DFT results

the gas-phase dissociation TiOF⁺ → TiO⁺ + F was studied in ωB97M-V//ωB97X-D3(BJ) (remark: not checked against measurements), where its dissociation energy at 0 K equals 4.75 eV. Within ωB97M-V//ωB97X-D3(BJ), the loss of F⁻ from the loosely bound BF(OH2)⁻ complex to give B(OH2) in the gas phase (remark: not checked against measurements) is found to have a dissociation energy at 0 K of 6.64 eV. Within ωB97M-V//ωB97X-D3(BJ), the gas-phase dissociation Mo(PhEt)⁺ → Mo⁺ + PhEt (PhEt: ethylbenzene) (remark: not checked against measurements) is found to have a dissociation energy at 0 K of 2.38 eV. Within ωB97M-V//ωB97X-D3(BJ), the gas-phase dissociation Si(OH)2(OMe)⁺ → Si(OH)2⁺ + OCH3 (remark: not checked against measurements) is found to have a dissociation energy at 0 K of 5.39 eV.